Computed values

Q: What does r2SCAN with spin–orbit coupling give for MAX-phase Ti₂GaN (r2SCAN structure)?
A: The vF (Fermi-surface average) is 4.41 ×10⁵ m/s.

Task: estimate the RPBE//rev-vdW-DF2 result for CH₃OH* dissociation into CH₂OH* and H* on the Si-terminated C49-TiSi₂(021) surface (a < c < b).
Answer: Ea from the adsorbed reactant 1.64 eV and TS energy vs. gas-phase reactant 1.58 eV

Task: estimate the rev-vdW-DF2 result for the band of the N-H stretch of NH bonded to three Ga (one mode per cell) at the reacting site before the step H* + H* → H2(g) (at two bonded surface atoms (Ga-H and N-H)) on otherwise clean GaN(10-10) (1.3 nm² cell).
Answer: harmonic wavenumber 3330 cm^-1

Q: What does r2SCAN+rVV10 give for polar orthorhombic (Pca21) ZrO2 with Gd on 6.25% of the cation sites and compensating vacancies on 1.56% of the O sites ((001) film at +1% biaxial strain, one quasi-random Zr30Gd2O63 cell)?
A: The average transverse effective charge Z*T of Gd is 4.05 e, the average transverse effective charge Z*T of Zr is 5.34 e and the average transverse effective charge Z*T of O is -2.67 e.

Task: estimate the RPBE//rev-vdW-DF2 result for the loss of one F atom from adsorbed IrF₅ to the Ir(211) surface, leaving IrF₄* and F* (remark: this method puts whole depositions too far uphill).
Answer: surface reaction energy ΔE, each adsorbate in its own cell -1.20 eV

Task: estimate the r2SCAN on r2SCAN+rVV10 geometries result for a surface Ga atom (bonded to 3 As, and to Cl of the adsorbate; 0.3 Å below the adsorbate-free surface's top heavy atom) beside the adsorbed product of the step MoO2Cl2 → MoO2Cl* + Cl* on clean GaAs(110) (coverage 0.74 per nm²) (remark: the product may have lower forms).
Answer: Bader effective charge of gallium in the ground state 0.93 e and atoms-in-molecules (AIM) charge on Ga with the core vacancy present and its charge counted 0.93 e

Q: What does hybrid DFT (HSE06) give for the point defect Co_B in h-BN (space group No. 194) (remark: a charge may not be stable; this method missed its lab check)?
A: The lowest stable charge state is -2 e.

Task: estimate the DFT (PBEsol) result for a Si_In-Va_In pair in bixbyite In₂O₃ (in the lowest form on its migration path) (remark: a rival form or path lies close; not checked against measurements).
Answer: defect relaxation volume in charge state -2 at EF = E_VBM -0.9 Å³ and relaxation volume in charge state -2 with the Fermi level at the conduction band minimum -11.5 Å³

Q: What does DFT (r2SCAN) give for V_O + H near the interface of a-Al₂O₃ on bixbyite In₂O₃(001) (2.4 Å into the bixbyite In2O3 from interface 1) (remark: one site in one model; the passivant doesn't stay bonded at the defect; its depth differs with its charge; this method missed its lab check)?
A: The O-H bond length, charge state +3 is 0.997 Å, the harmonic O-H stretch wavenumber, charge state +3 is 3137 cm^-1, the anharmonic O-H stretch wavenumber, charge state +3 is 2770 cm^-1, the harmonic O-D bond-stretching wavenumber, charge state q = +3 is 2284 cm^-1 and the anharmonic ν(O-D), q = +3 is 2094 cm^-1.

Task: estimate the r2SCAN+rVV10 result for tetragonal (P42/nmc) ZrO2 with Si on 6.25% of the cation sites (clamped to the polar phase's (111) plane at 0% biaxial strain, in its own lowest orientation, one quasi-random Zr30Si2O64 cell).
Answer: average Bader charge of Si 3.30 e, average Bader charge of Zr 2.70 e and average Bader charge of O -1.37 e

Task: estimate the r2SCAN+rVV10 result for scandium-doped wurtzite GaN (50% of cation sites) ((0001) film at -3% biaxial strain, one quasi-random Ga24Sc24N48 cell, lowest unconstrained path found for polarization reversal in 48 formula units) (remark: not checked against measurements).
Answer: activation barrier for ferroelectric switching 82.0 meV per formula unit

Q: What does r2SCAN on r2SCAN+rVV10 geometries give for a free-standing (110) film of 8 cation layers cut from monoclinic (P21/c) HfO2 (with 3 NH3 taken up on each face per 38 Å² cell) (remark: not checked against measurements)?
A: The surface formation energy (mean of both faces, relative to the crystal and free NH3 at 0 K) is 0.32 J/m², the energy with respect to the bulk monoclinic (P21/c) phase and isolated NH₃ at 0 K is 93.7 meV per cation and the integral adsorption energy per NH₃, starting from the uncovered film (negative for exothermic uptake) is -1.060 eV.

Task: estimate the HISS result for a vacancy of O in hexagonal La2O3 (space group P-3m1) (on the O site with 6 La neighbours at a mean 2.73 Å, net spin 0 μB at charge 0 and 1 μB at charge -1) (remark: one charge is never the lowest (negative U); the host also self-traps holes; such values missed their lab check).
Answer: Eem^vert (h⁺ capture, initial q = -1) 4.68 eV

Task: estimate the r2SCAN on r2SCAN+rVV10 geometries result for an O atom (in ClMoO2; bonded to Mo) of the adsorbed product of the step MoO2Cl2 → MoO2Cl* + Cl* on bare Si(100), with buckled dimers (p(2×2)) (coverage 0.85 per nm²) (remark: the product may have lower forms).
Answer: Bader effective charge of oxygen in the ground state -0.76 e

Q: What does r2SCAN+rVV10 give for a rutile TiO₂/GeO₂ (100) superlattice (7 and 1 cation planes in turn, stress-free, space group P2/m) (remark: not checked against measurements)?
A: The proportion of the valence band edge derived from oxygen states is 0.98, the normalized projection of the CBM onto Ti atoms is 0.90 and the normalized projection of the CBM onto O atoms is 0.06.

Task: estimate the r2SCAN+rVV10 result for one Pt atom on free-standing monolayer 1T-SnS2 with one S vacancy in the upper face (where it lands from above, in a periodic sheet of 47 atoms).
Answer: E_HOMO vs. vacuum level on the side with the atom -7.03 eV and E_LUMO − E_vac (atom side) -4.94 eV

Q: What does PBEsol ΔSCF on r2SCAN+rVV10 geometries give for a surface Ru atom (bonded to H, 6 Al and 4 Ru, and to C of the adsorbate; 0.1 Å above the adsorbate-free surface's top heavy atom) beside reacted SiHMe3 (split into C2H6Si (on Ru), H (on Ru) and CH3 (on Ru)) on clean RuAl(110) (coverage 1.00 per nm²) (remark: its lab check passed, but had no case like this; its calibration, in a metal, may not carry over; other products may be lower)?
A: The Ru 3d5/2 binding energy (referenced to the Fermi level, calibrated to one measured line) is 278.81 eV.

Q: What does HSE06 on r2SCAN geometries give for an O atom (bonded to 2 In and 2 Zn at 1.95 to 2.24 Å) in amorphous In-Ga-Zn-O (In:Ga:Zn = 5:1:6) (defect-free, quenched sample 2) (remark: such values missed their lab check; a learned potential made the glass)?
A: The ¹⁷O C_Q is -2.59 MHz.

Task: estimate the r2SCAN+rVV10 result for the reaction HF(g) → HF(surface, split or whole) on initially bare anatase TiO₂(101) surface at an adsorbed HF coverage of 7.8 nm⁻² (1.16 nm² cell) (remark: not checked against measurements; a rebuilt layer, which a real surface needn't reach).
Answer: mean energy of reaction for building up this coverage from zero -1.27 eV and mean differential reaction energy over the coverage step from 5.2 per nm² to this coverage -1.00 eV

Task: estimate the binary-encounter-Bethe (BEB) theory on Hartree-Fock orbitals with an ωB97M-V threshold result for gaseous SnH3(SiH3) (name: trihydrido(silyl)tin) (remark: not checked against measurements).
Answer: total EI cross section (100 eV) 8.76 Å², total EI cross section (200 eV) 6.35 Å², total EI cross section (500 eV) 3.47 Å² and total EI cross section (1000 eV) 2.04 Å²

Q: What does optB88-vdW//r2SCAN+rVV10 give for an inhibitor layer of butyl(dimethylamino)dimethylsilane (bound by SiMe2(nBu)(NMe2) + H* → SiC6H15* + C2H7N) on amorphous SiO₂ surface with an OH density of 4.1 nm⁻² (1.45 nm² cell) (remark: r2SCAN+rVV10 missed its lab check on layers' densities and losses; one patch of a glass that a learned potential made; the slab has a lower form)?
A: The coverage-dependent reaction energy per added molecule (0 to 0.7 molecules per nm²) is -1.46 eV, the coverage-dependent reaction energy per added molecule (0.7 to 1.4 molecules per nm²) is -1.28 eV, the coverage-dependent reaction energy per added molecule (1.4 to 2.1 molecules per nm²) is -1.47 eV and the coverage-dependent reaction energy per added molecule (2.1 to 2.8 molecules per nm²) is -0.83 eV.

Q: What does DFT (r2SCAN) give for an O atom (bonded to 2 Ga and 1 Zn; 2.84 Å from the defect) at an O vacancy holding one H (charge +1; as H on metal; the missing O was bonded to 3 Ga; nearest metals Ga at 1.8 Å, Ga at 2.0 Å, Ga at 2.3 Å, Zn at 3.2 Å and Ga at 3.3 Å) in a-GaZnO (Ga:Zn = 2:1) (remark: such values missed their lab check; a learned potential made the glass)?
A: The ¹⁷O C_Q is 4.32 MHz and the quadrupolar asymmetry parameter ηQ is 0.74.

Q: What does r2SCAN on r2SCAN+rVV10 geometries give for a C atom (in C2H5Zn; bonded to 2 H, C and Zn) of the adsorbed product of the step ZnEt2 → ZnEt* + Et* on Ru(0001), with a quarter layer of O in hcp hollows (2×2) (coverage 0.99 per nm²) (remark: the product may have lower forms)?
A: The Bader effective charge of carbon in the ground state is -0.32 e, the atoms-in-molecules (AIM) charge on C with the core vacancy present and its charge counted is -1.12 e and the adsorbate's uptake of Bader electrons in response to core ionisation (overstates the charge transfer) is 0.64.

Task: estimate the TASK result for a silicon vacancy (V_Si) near the interface of SiO₂ with (001)-oriented Si₀.₇₅Ge₀.₂₅ coherently strained to silicon (4.8 Å into the Si0.75Ge0.25 from interface 2, at a site bonded to 1 Ge + 3 Si) (remark: one site in one model; a nearby site is lower; a lower state of another sort isn't counted; the same calculation in HSE06 missed its lab check).
Answer: effective correlation energy U_eff at charge state 0 0.77 eV